We ran r²SCAN on the Pd₃Pb(211) surface [No. 221] and found that its E_vac − EF is 4.39 eV.